compound; space group; method; result
SSeW; Pnnm; vdW-DF3-opt2; net magnetic moment μ 0.00 μB/atom
TiNi5Pb2; I4/mmm; r2SCAN; "shear modulus G 15 GPa; Young's modulus of elasticity 41 GPa"
Tb4MgNi; F-43m; r2SCAN; atomic volume 26.3 Å³/atom
Ge4Hf3Y2; Pnma; r2SCAN; net magnetic moment μ 0.11 μB/atom